Simulation summary

At the rev-vdW-DF2 level, a parallel bilayer of WSi2N4 midway between AbBcBbA BcCaCcB and AbBcBbA CaAbAaC stacking (stacking written from the bottom layer up, anion sites capitalized, field D/ε0 applied normal to the layers, positive toward the top, no relaxation in the field) (remark: not checked against measurements) shows an energy relative to AbBcBbA BcCaCcB stacking at -2 V/nm of 10.46 meV per unit cell, an energy relative to AbBcBbA BcCaCcB stacking at -1 V/nm of 11.03 meV per unit cell, an energy relative to AbBcBbA BcCaCcB stacking at -0.4 V/nm of 11.37 meV per unit cell, an energy relative to AbBcBbA BcCaCcB stacking at 0 V/nm of 11.60 meV per unit cell, an energy relative to AbBcBbA BcCaCcB stacking at 0.4 V/nm of 11.82 meV per unit cell and an energy relative to AbBcBbA BcCaCcB stacking at 1 V/nm of 12.16 meV per unit cell.